Calculated properties

* AuAsTe in P-1, #2, (100) facet, film thickness 11.8 Å: MS-PBEl D(E) averaged from about 0.2 eV below to about 0.2 eV above E_F 0.359 states/eV per atom